crystal; case; theory; remark; result
Ge(100)-(2×1):H, one H per surface dimer atom; reaction Ge-H* + ZrCp(NMe2)3 → Ge-Zr(C5H5)(NMe2)2* + HNMe2 (ligand exchange on a hydrogen-ended surface), 1.28 nm² cell; rev-vdW-DF2//r2SCAN+rVV10; not checked against measurements; "adsorption energy before reaction (negative if bound) -0.58 eV; reaction energy (from the separated reactants to the separated products) -0.60 eV; reaction energy (from the separated reactants to the adsorbed products, before desorption) -1.05 eV; desorption energy of the gaseous product 0.46 eV"
α-cristobalite SiO2(101) surface with 4.9 single silanol groups per nm²; "band of the bend of OH bonded to Si (mixed with the Si-O stretch of OH bonded to Si; motion of the slab's own bonds; the 3rd highest in wavenumber of 3 such; one mode per cell) at the reacting site after the step O-H* + SiPh(OMe)3 → O-SiPh(OMe)2* + MeOH, 1.6 nm² cell"; r2SCAN+rVV10; "such values missed their lab check in r2SCAN+rVV10; the product may have lower forms"; harmonic wavenumber 888 cm-1